DFT results

HISS gives BeAg₂SnS₄(100) surface in I4̄2m, No. 121 (13.1 Å film) a theoretical smallest direct gap of 2.024 eV.
PBEsol gives the (100) surface of O$_{3}$SZn$_{4}$ in I-42m, No. 121 (film 9.6 angstroms in thickness) a theoretical smallest direct gap of 0.365 eV.
PBEsol predicts that a (100)-oriented slab of SbSc$_{5}$Se$_{5}$ (thickness ≈ 12 Å, indices referred to the ordered cell, Bi substituted for the outermost Sc) has a theoretical smallest direct gap of 0.503 eV.
rev-vdW-DF2 predicts that the (100) surface of BrF$_{2}$K$_{3}$ in Immm, No. 71 (film 12.8 angstroms in thickness) has a theoretical smallest direct gap of 3.433 eV.
rVV10 gives HfPt$_{2}$S$_{2}$Se$_{4}$ in C2/m, No. 12 a theoretical smallest direct gap of 0.897 eV.
HISS+SOC gives the (11-20) surface of BrCa$_{4}$IN$_{2}$ in R-3m, No. 166 (film 5.6 angstroms in thickness) a theoretical smallest direct gap of 1.571 eV.
HSE06 predicts that the (11-20) surface of MgCd$_{3}$ZnTe$_{5}$ (magnesium cadmium zinc telluride) in R3m, No. 160 (film 6.8 angstroms in thickness) has a theoretical smallest direct gap of 2.461 eV.
HSE06 gives the (010) surface of Ca2ZnNAs in P21/m (3.8 Å film) a theoretical smallest direct gap of 1.092 eV.